DFT results

wurtzite InN (P63mc), La on In's site, neutral, 1e20 defects/cm³, averaged over directions
functional: HSE06 (partly with r2SCAN force constants) + T-matrix and Boltzmann transport
remark: the same calculation in r2SCAN missed its lab check
suppression of the phonon thermal conductivity at 300 K: 42 %
defect-induced thermal resistivity at 300 K: 5.5 m K/kW

beta-gallium oxide, Si in an interstitial position, direction-averaged, q = +4, n_def = 1e20 cm⁻³, carrier-phonon scattering not included
functional: r2SCAN + T-matrix and Boltzmann transport
remark: this method missed its lab check on dopants that give free carriers; the defect's scattering is probably a little low; probably a little high, from the phonon mesh; rough, as a distortion around the defect is nearly unstable
suppression of the phonon thermal conductivity at 300 K: 50 %
defect-induced thermal resistivity at 300 K: 53 m K/kW

4H-silicon carbide (#186), Gd dopant on a C site, 4H, C(k) site, charge state +2, 1 unpaired electron, off-center Gd, free-carrier scattering neglected, defect concentration 1×10²⁰ cm⁻³, directionally averaged
functional: r2SCAN + T-matrix and Boltzmann transport
remark: this method missed its lab check on dopants that give free carriers; the defect's scattering is probably a little low; leaves out scattering by the defect's spin or reorientation; may not be converged in the phonon mesh
suppression of the phonon thermal conductivity at 300 K: 80 %
defect-induced thermal resistivity at 300 K: 9.2 m K/kW

2H-aluminum nitride, W dopant on an Al site, 1×10²⁰ defects per cm³ in the +2 charge state, 1 unpaired spin each, without phonon-carrier scattering, isotropic average
functional: r2SCAN + T-matrix and Boltzmann transport
remark: this method missed its lab check on dopants that give free carriers; the defect's scattering is probably a little low; leaves out scattering by the defect's spin or reorientation; the force constants are rough
suppression of the phonon thermal conductivity at 300 K: 74 %
defect-induced thermal resistivity at 300 K: 8.1 m K/kW

indium gallium zinc oxide (#160), Mn dopant on a Zn site, orientationally averaged, ordered configuration, 1×10²⁰ cm⁻³ defects in the +3 charge state with 2 unpaired electrons each, without scattering by free carriers
functional: PBEsol (partly with r2SCAN force constants) + T-matrix and Boltzmann transport
remark: the same calculation in r2SCAN missed its lab check on dopants that give free carriers; the defect's scattering is probably a little low; leaves out scattering by the defect's spin or reorientation; the real, disordered material conducts heat much less well; probably a little high, from the phonon mesh
suppression of the phonon thermal conductivity at 300 K: 30 %
defect-induced thermal resistivity at 300 K: 19 m K/kW

zincite (zinc oxide), B in an interstitial position, direction-averaged, q = +3, n_def = 1e20 cm⁻³, carrier-phonon scattering not included
functional: HSE06 (partly with r2SCAN force constants) + T-matrix and Boltzmann transport
remark: the same calculation in r2SCAN missed its lab check on dopants that give free carriers; the defect's scattering is probably a little low; rough, as an atom is too loosely held to be harmonic
suppression of the phonon thermal conductivity at 300 K: 67 %
defect-induced thermal resistivity at 300 K: 37 m K/kW

zinc-blende indium arsenide (#216), La dopant on an In site, neutral, defect concentration 1 × 10²⁰ cm⁻³
functional: PBEsol (partly with r2SCAN force constants) + T-matrix and Boltzmann transport
remark: the same calculation in r2SCAN missed its lab check; from a small supercell, whose images affect the defect strongly; the host's gap nearly or wholly closes in this functional
suppression of the phonon thermal conductivity at 300 K: 59 %
defect-induced thermal resistivity at 300 K: 69 m K/kW

bixbyite indium oxide (#206), Y dopant on an In site, indium site of C2 point symmetry, charge q = +2, scattering from mobile carriers omitted, [defect] = 1 × 10²⁶ m⁻³
functional: r2SCAN + T-matrix and Boltzmann transport
remark: this method missed its lab check on dopants that give free carriers; the defect's scattering is probably a little low
suppression of the phonon thermal conductivity at 300 K: 17 %
defect-induced thermal resistivity at 300 K: 15 m K/kW

zinc-blende GeSi (#216), Pt in an interstitial position, ordered host, 1×10²⁰ defects per cm³ in charge state 0
functional: HSE06 (partly with r2SCAN force constants) + T-matrix and Boltzmann transport
remark: the same calculation in r2SCAN missed its lab check; may not be converged in the phonon mesh; from a small supercell, whose images affect the defect strongly; the real, disordered material conducts heat much less well; rough, as an atom is too loosely held to be harmonic
suppression of the phonon thermal conductivity at 300 K: 78 %
defect-induced thermal resistivity at 300 K: 27 m K/kW

silicon-I, Sr on a lattice site, q = +1, S = 1/2, Sr relaxed off-site, no electron-phonon scattering, defect density 1e20 cm⁻³
functional: HSE06 (partly with r2SCAN force constants) + T-matrix and Boltzmann transport
remark: the same calculation in r2SCAN missed its lab check on dopants that give free carriers; leaves out scattering by the defect's spin or reorientation; rough, as its spin state depends on the k-points; rough, as an atom is too loosely held to be harmonic
suppression of the phonon thermal conductivity at 300 K: 73 %
defect-induced thermal resistivity at 300 K: 16 m K/kW

argutite (germanium dioxide), H in an interstitial position, direction-averaged, q = +1, n_def = 1e20 cm⁻³, carrier-phonon scattering not included
functional: PBEsol (partly with r2SCAN force constants) + T-matrix and Boltzmann transport
remark: the same calculation in r2SCAN missed its lab check on dopants that give free carriers; the defect's scattering is probably a little low
suppression of the phonon thermal conductivity at 300 K: 8.4 %
defect-induced thermal resistivity at 300 K: 2.0 m K/kW

magnesium oxide (#225), Cu in an interstitial position, charge state +2, 1 unpaired electron, free-carrier scattering neglected, defect concentration 1 × 10²⁰ cm⁻³
functional: r2SCAN + T-matrix and Boltzmann transport
remark: this method missed its lab check on dopants that give free carriers; the defect's scattering is probably a little low; leaves out scattering by the defect's spin or reorientation; may not be converged in the phonon mesh
suppression of the phonon thermal conductivity at 300 K: 44 %
defect-induced thermal resistivity at 300 K: 15 m K/kW

zinc-blende ZnTe, Sb dopant on a Te site, charge state -1, free-carrier scattering neglected, defect concentration 1 × 10²⁰ cm⁻³
functional: HSE06 (partly with r2SCAN force constants) + T-matrix and Boltzmann transport
remark: the same calculation in r2SCAN missed its lab check on dopants that give free carriers; the defect's scattering is probably a little low; the change in the bonds probably reaches beyond the atoms calculated
suppression of the phonon thermal conductivity at 300 K: 4.9 %
defect-induced thermal resistivity at 300 K: 2.8 m K/kW

zinc-blende boron phosphide, Cu dopant on a B site, charge state -2, free-carrier scattering neglected, defect concentration 1 × 10²⁰ cm⁻³
functional: HSE06 (partly with r2SCAN force constants) + T-matrix and Boltzmann transport
remark: the same calculation in r2SCAN missed its lab check on dopants that give free carriers; from a small supercell, whose images affect the defect strongly
suppression of the phonon thermal conductivity at 300 K: 68 %
defect-induced thermal resistivity at 300 K: 4.1 m K/kW